Calculated properties

Compound  Symmetry  Case  Method  Remark  Result
the reaction Al(CH3)BrCl* → Al(CH3)Cl* + Br* on Al/Sc-terminated Al3Sc(111)  -  -  harmonic transition-state theory on rev-vdW-DF2  this method missed its lab check on barriers  200 °C forward rate constant, log10(k/s⁻¹) 11.4; 300 °C forward rate constant, log10(k/s⁻¹) 11.5; 400 °C forward rate constant, log10(k/s⁻¹) 11.6; log10 of the reverse rate coefficient in s⁻¹ per surface site at 300 °C, for unit coverages of the reacting species 9.6; log10 of the reactive sticking coefficient at 300 °C 0.0
clean Ru(0001)  -  reaction Ru(chd)(CO)3 → Ru(chd)(CO)2* + CO* (Ru(chd)(CO)3 = tricarbonyl(1,3-cyclohexadiene)ruthenium) at a full inhibitor layer of aniline (bound by aniline → C6H6N* + ½ H2; 1.9 per nm²), 1.57 nm² periodic slab model  r²SCAN+rVV10  not checked against measurements  final-state energy with products adsorbed, relative to reactants at infinite separation -4.47 eV
GaN  -  hydrogen–vacancy complex (Hᵢ–Vac_Ga), total spin moment of 2 μB in the 0 charge state and 1 μB in the -1 charge state  HSE06 + one-dimensional multiphonon theory  the spin is unsure; the carrier changes its orbital on the way; other routes probably dominate; such values missed their lab check badly, and real capture can be far faster  hole capture cross-section σp at 300 K via direct multiphonon emission, defect charge q = -1 before capture 3.4e-18 cm²; hole capture cross-section σp at 150 K via direct multiphonon emission, defect charge q = -1 before capture 3.4e-18 cm²; hole capture cross-section σp at 450 K via direct multiphonon emission, defect charge q = -1 before capture 5.6e-18 cm²; nonradiative hole capture coefficient at 300 K, direct multiphonon emission, for a centre initially in charge state -1 3.4e-11 cm³/s; thermal activation energy of σp near 300 K, hole capture by the defect in charge state -1 0.02 eV
Co  P6₃/mmc  freestanding 0.2-nm-thick (0001)-oriented thin film, 1 ML thick  RPBE on rescaled PBEsol geometries  -  DOS at EF 2.06 states/(eV atom)
HF attack on Ga(OH)₂(H₂O)–OIn(OH)₂(H₂O) with rupture of the Ga–O bond in aqueous solution (molecular model of indium, gallium, zinc or tin oxides such as IGZO or ITO)  -  microsolvated by 3 extra waters, 1 mol/L etchant, metal binds the entering ligand first  ωB97M-V/SMD//B3LYP-D4  this method missed its lab check; includes the metal's uptake of water; the metal may hold too few waters; forms with a further bridge, which can be much lower, were left out  free energy of the pre-reaction complex with respect to the isolated reactants at 25 °C -69.3 kJ mol⁻¹; ΔG‡(TS1) vs. separated reactants (Ga–F formation, 25 °C) -42.7 kJ mol⁻¹; relative free energy of the pre-cleavage intermediate carrying a new non-aqua ligand on the metal (25 °C, sum of isolated reactants set to zero) -68.8 kJ mol⁻¹; free energy of the second transition state (Ga–O bond breaking) relative to the isolated reactants at 25 °C -42.2 kJ mol⁻¹; ΔG of the product complex vs. separated reactants (25 °C) -50.6 kJ mol⁻¹
the gas-phase dissociation SF3Cl → SF2Cl + F  -  -  PBE0-D3(BJ)//ωB97X-D3(BJ)  not checked against measurements  0 K bond dissociation energy 3.59 eV
otherwise clean Si0.5Ge0.5(001)-2×1, strained to the lattice of Si (−2.0%)  -  reaction SiH2CH3* → SiH(CH3)* + H* (decomposition of an adsorbed fragment; the group's H moves to a surface Si atom that is three or more bonds from its site, and its Si atom bonds to a surface Ge atom that is two bonds from its site) at the two atoms of one dimer (Si-SiH2CH3 and Si-H), 2.36 nm² cell  r²SCAN+rVV10  not checked against measurements; one random arrangement of the alloy  energy of reaction to the product, lowest-energy site found -0.69 eV
gas-phase ion-pair formation e⁻ + SiH2(NMe2) → SiH2⁻ + NMe2⁺ + e⁻  -  -  r²SCAN-D4//ωB97X-D3(BJ)  not checked against measurements; a ground state's spin is unsure; the ion is taken intact, though it has a lower isomer  thermodynamic threshold energy at 0 K 10.33 eV
oxygen vacancy with 2 incorporated fluorine atoms near the interface of amorphous SiO₂ on amorphous InGaZnO₄  -  1.3 Å into the a-InGaZnO₄ from interface 1  HISS  one site in one model; shallow levels aren't counted  equilibrium charge state over the entire bandgap of amorphous InGaZnO₄ 0.00 e
β-Si3N4(0001) with 6.0 OH and 6.0 NH per nm²  -  reaction O-H* + MoF6 → O-MoF5* + HF, 1.50 nm² cell, gas at 10 Pa  transition-state theory on rev-vdW-DF2//r²SCAN+rVV10  this method missed its lab check on sticking probabilities; the slab has a lower form  log kb (base 10, backward reaction, s⁻¹) at 250 °C 5.0; lg of the reactive collision probability at the surface at 250 °C -9.8
reduced-density amorphous InGaZnO₄ (ρ = 4.75 g cm⁻³)  -  In atom (neighbours O at 2.05, 2.06, 2.10 and 2.11 Å; nearest metal Zn at 3.07 Å; 2.53 Å from the defect) at an O vacancy (charge +2; the missing O was bonded to 1 In, 1 Ga and 1 Zn; nearest metals Ga at 2.1 Å, In at 2.5 Å, Zn at 2.5 Å, In at 3.3 Å and Ga at 3.4 Å)  r²SCAN ΔSCF  not checked against measurements; a learned potential made the glass; without the cell's charged background, about 0.2 eV higher per unit of positive charge  In 3d BE shift vs. mean In BE of the defect-free film 0.81 eV
gas-phase reaction [RhCl(CO)2]2 → 2 RhCl(CO)2  -  -  a collision-limit estimate on ωB97M-V//PBE0-D3(BJ)  not checked against measurements  log₁₀ of the upper-bound high-pressure-limit rate coefficient in s⁻¹ at 200 °C -7.1; log₁₀ of the upper-bound high-pressure-limit rate coefficient in s⁻¹ at 300 °C -2.3; log₁₀ of the upper-bound high-pressure-limit rate coefficient in s⁻¹ at 400 °C 1.1